{"formula": "orthorhombic Ni4Ru3Al", "sg": "Pmmm", "case": "biaxially strained by -1.5% in the (001) plane", "xc": "WC", "density of electronic states g(E) within roughly 0.2 eV on either side of the Fermi level [states/eV per atom]": 1.156}
{"formula": "B19 TiPt", "sg": "Pmma", "xc": "PBEsol", "density of electronic states g(E) within roughly 0.2 eV on either side of the Fermi level [states/eV per atom]": 0.987, "mean magnitude of the group velocity on the Fermi surface [10⁵ m/s]": 3.420}
{"formula": "tetragonal TaW5Mo4", "sg": "P4/mmm", "case": "biaxially strained by +1.5% in the (001) plane", "xc": "rSCAN", "remark": "doubtful", "density of electronic states g(E) within roughly 0.2 eV on either side of the Fermi level [states/eV per atom]": 0.527}
{"formula": "tetragonal AuAlS2", "sg": "I-42d", "xc": "PBEsol", "formation enthalpy [eV atom⁻¹]": -0.61}